Calculated properties

Formula  Theory  Remark  Result
gas-phase reaction MoO2F → MoO2 + F  ωB97M-V//PBE0-D3(BJ)  -  reaction enthalpy at 298 K 568.4 kJ/mol
gas-phase reaction SiH2I2 + CH3OH → SiHI2OCH3 + H2  r2SCAN-D4//ωB97X-D3(BJ)  -  reaction enthalpy at 298 K -106.3 kJ/mol
gas-phase reaction Mo(NMe2)4 + HF → MoF(NMe2)3 + HNMe2  r2SCAN-D4//PBE0-D3(BJ)  not checked against measurements  reaction enthalpy at 298 K -50.4 kJ/mol
the gas-phase reaction CH2NCCH → CH2N + CHC  r2SCAN-D4//PBE0-D3(BJ)  not checked against measurements  reaction enthalpy at 298 K 437.9 kJ/mol
gas-phase reaction SiH2Cl2 + CH3OH → SiH2ClOCH3 + HCl  ωB97M-V//ωB97X-D3(BJ)  -  reaction enthalpy at 298 K -16.3 kJ/mol; Gibbs energy of reaction at 100 °C and 1 bar -13.4 kJ/mol; Gibbs energy of reaction at 200 °C and 1 bar -12.3 kJ/mol; Gibbs energy of reaction at 300 °C and 1 bar -11.3 kJ/mol; Gibbs energy of reaction at 400 °C and 1 bar -10.3 kJ/mol
gas-phase reaction BH2OCH(CH2N(CH3)2)(CH3) → CH3N(CH3)CH2CHCH2 + BH2OH  ωB97M-V//PBE0-D3(BJ)  not checked against measurements  reaction enthalpy at 298 K 113.3 kJ/mol
the gas-phase reaction Nb(N(CH3)2)5 → NbH(N(CH3)2)4 + CH3NCH2  PBE0-D3(BJ)  not checked against measurements  reaction enthalpy at 298 K 158.4 kJ/mol; reaction entropy at 298 K and 1 bar 204 J/(mol K)
gas-phase protolysis MoOCl4 + CH3CH(CH3)OH → MoO(CH3CH(CH3)O)Cl3 + HCl  CCSD(T)//ωB97X-D3(BJ)  the same calculation in ωB97M-V missed its lab check on transition metals' reaction enthalpies  reaction enthalpy at 298 K -49.2 kJ/mol
the gas-phase reaction MgMe2 + NH3 → MgMe(NH2) + CH4  ωB97M(2)//PBE0-D3(BJ)  not checked against measurements  reaction enthalpy at 298 K -75.3 kJ/mol
gas-phase silyl group transfer between TiF4 and SiHCl3 producing Ti(SiCl3)F3 and HF  ωB97M-V//ωB97X-D3(BJ)  not checked against measurements  reaction enthalpy at 298 K 193.0 kJ/mol; Gibbs energy of reaction at 100 °C and 1 bar 194.5 kJ/mol; Gibbs energy of reaction at 200 °C and 1 bar 196.2 kJ/mol; Gibbs energy of reaction at 300 °C and 1 bar 197.9 kJ/mol; Gibbs energy of reaction at 400 °C and 1 bar 199.6 kJ/mol
gas-phase reaction Al(CH3CH(CH2)CH3)2Cl → Al(CH3CH(CH2)CH3)(CH3CHCH2)Cl + CH3  rev-vdW-DF2//PBE0-D3(BJ)  not checked against measurements  reaction enthalpy at 298 K 306.5 kJ/mol
gas-phase silyl group transfer between MoOCl3 and SiH4 producing MoO(SiH3)Cl2 and HCl  CCSD(T)//ωB97X-D3(BJ)  not checked against measurements  reaction enthalpy at 298 K 53.6 kJ/mol
gas-phase reaction Al(C2H5)Cl2 → Al(CH2)Cl2 + CH3  ωB97M-V//PBE0-D3(BJ)  not checked against measurements  reaction enthalpy at 298 K 351.3 kJ/mol
gas-phase reaction Ti(NEtMe)4 + H2S → Ti(NEtMe)3(SH) + HNEtMe  ωB97M(2)//PBE0-D3(BJ)  not checked against measurements  reaction enthalpy at 298 K -46.5 kJ/mol
gas-phase reaction AlH2Br → AlH + HBr  r2SCAN-D4//PBE0-D3(BJ)  not checked against measurements  reaction enthalpy at 298 K 296.1 kJ/mol
the gas-phase reaction Sn(iPr)(NMe2)3 + NH3 → Sn(iPr)(NH2)(NMe2)2 + HNMe2  CCSD(T)//PBE0-D3(BJ)  not checked against measurements  reaction enthalpy at 298 K 4.4 kJ/mol